DFT results

* H elimination from adsorbed cyclo[CH$_{2}$CH$_{2}$CH$_{2}$CH$_{2}$CH$_{2}$] to adsorbed cyclo[CH$_{2}$CH$_{2}$CH$_{2}$CH$_{2}$CH] plus adsorbed H on the Al-terminated NiAl(100) surface: rev-vdW-DF2 (remark: this method missed its lab check) energy barrier for the surface reaction from the adsorbed initial state 0.81 eV, E$_{TS}$ relative to the gas-phase reactant 0.41 eV